First-principles data

| compound | space group | theory | result |
|---|---|---|---|
| K2HgSnTe2Se2 | #42 | r²SCAN+rVV10 | electron mass (along a) 0.26 m_e; electron mass (along c) 0.36 m_e; electron mass (along b) 0.60 m_e |
| Tl2Ca(SeO3)2 | C2/m | r²SCAN+rVV10 | electron mass (along b) 0.52 m_e; electron mass (at 3° from a) 0.74 m_e; electron mass (at 3° from the normal to the ab plane) 1.4 m_e |
| KSrY(BO3)2 | P21/m | DFT (r2SCAN) | electron mass (at 14° from [10−1]) 0.44 m_e; electron mass (along b) 0.62 m_e; electron mass (along [101]) 0.62 m_e |
| yttrium thiophosphate | #14 | r²SCAN+rVV10 | electron mass (along b) 1.2 m_e; electron mass (at 14° from the normal to the ab plane) 1.2 m_e; electron mass (at 14° from a) 2.4 m_e |
| C15H9N3O2 | #2 | r²SCAN+rVV10 | electron mass (at 9° from [011]) 2.5 m_e; electron mass (at 28° from the normal to the bc plane) 5.5 m_e; electron mass (at 24° from [11−1]) 20 m_e |
| BaRh4S8 | #12 | DFT (r2SCAN) | electron mass (at 8° from c) 0.61 m_e; electron mass (along b) 1.0 m_e; electron mass (at 8° from the normal to the bc plane) 3.8 m_e |
| Cs2Hg2F7 | P-1 | DFT (r2SCAN) | electron mass (at 20° from c) 3.9 m_e; electron mass (at 7° from a) 15 m_e; electron mass (at 3° from the normal to the ac plane) 40 m_e |
| TaIrSe4 | Pmn21 | r²SCAN+rVV10 | electron mass (along a) 0.35 m_e; electron mass (along b) 5.3 m_e; electron mass (along c) 17 m_e |